Calculated properties

## Sr3ZnIrO6 (C2/c)
DFT-r2SCAN results
absolute local spin moment on Ir including SOC: 0.22 μ_B
net spin moment with SOC: 0.46 μB per formula unit

## BaAu2 (I41/amd)
DFT-r2SCAN results
Vzz at the Au nucleus: 32.6 ×10²¹ V/m²
Au-site field-gradient asymmetry parameter: 0.43

## MnIr2Zn (Fm-3m)
r2SCAN + SOC results
Mn orbital magnetic moment (spin quantization axis along [1 1 −1]): 0.084 μ_B
Ir orbital magnetic moment (spin quantization axis along [1 −1 0]): -0.002 μ_B

## SrIrAlSi2 (I-4m2), 193Ir Mössbauer spectrum
DFT-r2SCAN results
quadrupole splitting ΔEQ of Ir: -0.77 mm/s
Vzz at the Ir nucleus: -4.98 ×10²¹ V/m²
Ir-site field-gradient asymmetry parameter: 0.00

## HgGe2Br4 (Cm)
r2SCAN+rVV10 results
Vzz at the Hg nucleus: -8.73 ×10²¹ V/m²
Hg-site field-gradient asymmetry parameter: 0.80
absolute value of eQV_zz/h at the mercury nucleus: 81.7 MHz
highest nuclear quadrupole resonance frequency of mercury: 45.0 MHz

## Zr2FeNi3 (R-3m)
r2SCAN + SOC results
MCA constant: -1.38 MJ/m³
magnetic anisotropy ΔE: -0.74 meV per magnetic atom

## Cu(O2)F2 (C2/m)
r2SCAN+rVV10 results
Cu-site field-gradient asymmetry parameter: 0.15
O-site field-gradient asymmetry parameter: 0.02

## CsLu7S11 (Cmce), geometry from r2SCAN plus rVV10 nonlocal correlation
G₀W₀@r2SCAN, plus r2SCAN's shift by spin-orbit coupling results
calculated E_gap: 3.40 eV

## Al (110)/monolayer Sb2Te3
r2SCAN+rVV10 results
vacuum level (VL) shift due to the added sheet: 0.264 eV

## Ti6IrTe2 (P-62m)
DFT-r2SCAN results
Vzz at the Ir nucleus: 36.3 ×10²¹ V/m²
Ir-site field-gradient asymmetry parameter: 0.00
absolute value of eQV_zz/h at the iridium nucleus: 716 MHz
highest nuclear quadrupole resonance frequency of iridium: 358 MHz

## P-43m Cu3TaTe4 (110) deposited on Imma NiFe2O4 (100) [spinel (110)]
r2SCAN+rVV10 results
work of separation per unit area: 0.98 J/m²
interfacial dipole shift: 0.13 eV

## BaMg2PtAl (P4/mmm)
DFT-r2SCAN results
Vzz at the Pt nucleus: -7.93 ×10²¹ V/m²
Pt-site field-gradient asymmetry parameter: 0.00

## AuAlSe2 (P21/m)
r2SCAN+rVV10 results
Vzz at the Au nucleus: 35.6 ×10²¹ V/m²
Au-site field-gradient asymmetry parameter: 0.04
absolute value of eQV_zz/h at the gold nucleus: 471 MHz
highest nuclear quadrupole resonance frequency of gold: 235 MHz

## MgPtO2 (Cmmm)
DFT-r2SCAN results
luminous transmittance T_lum for a 10 nm thin film: 65 %

## CrMnFe2 (Immm)
r2SCAN + SOC results
Cr orbital moment for magnetization along the c axis: -0.013 μ_B
Mn orbital moment for magnetization along the c axis: 0.006 μ_B
Fe orbital moment for magnetization along the c axis: 0.052 μ_B
orbital magnetic moment of chromium with spins along the a axis: -0.014 μ_B
orbital magnetic moment of manganese with spins along the a axis: 0.011 μ_B
orbital magnetic moment of iron with spins along the a axis: 0.046 μ_B

## Cs2NiI4 (P4/mmm)
r2SCAN+U+rVV10 shifted to the HSE06 gap results
real part of the refractive index at 589 nm with the electric field perpendicular to c: 2.01
RI at 589 nm (along c): 1.74

## SrCa2LaPt (P4/mmm), neutral calcium vacancy, calcium chemical potential at its upper limit
DFT-r2SCAN results
unrelaxed E_form: 2.24 eV

## I41/amd YSi2 (001) deposited on I41md NbAs (001)
r2SCAN+rVV10 results
remark: the work of separation and contact potential missed their lab checks
work of separation per unit area: 1.74 J/m²
contact potential difference: 0.09 eV

## Fd-3m Bi2Ru2O7(100) on Fd-3m LuRh2(100)
r2SCAN+rVV10 results
contact potential difference: 1.35 eV

## IrSiSe (P21/c), 193Ir Mössbauer resonance
DFT-r2SCAN results
quadrupole splitting ΔEQ of Ir: 2.25 mm/s
Vzz at the Ir nucleus: 14.5 ×10²¹ V/m²
Ir-site field-gradient asymmetry parameter: 0.22

## I-42d AgGaSe2 (101) deposited on I-42d MgGeAs2 (101), fit 2
r2SCAN+rVV10 results
work of separation per unit interface area: 0.74 J/m²
potential step due to the interface dipole: 0.54 eV

## Cr2RhN (R3m)
r2SCAN + SOC results
Rh orbital magnetic moment (spin quantization axis along [1 0.50 0.06]): 0.003 μ_B

## LaMnNiGe2 (I-4m2)
r2SCAN + SOC results
La orbital moment for magnetization along the c axis: -0.003 μ_B
Mn orbital moment for magnetization along the c axis: 0.009 μ_B
orbital magnetic moment of lanthanum with spins along the a axis: 0.002 μ_B
orbital magnetic moment of manganese with spins along the a axis: 0.012 μ_B

## Cr2RhC (R3m)
r2SCAN + SOC results
Rh orbital magnetic moment (spin quantization axis along [1 0.50 −0.14]): -0.005 μ_B